W2Re3S6Se4 (space group Cm) by r2SCAN+D3(BJ) => avg. distance from Re to its 6 NNs 2.454 Å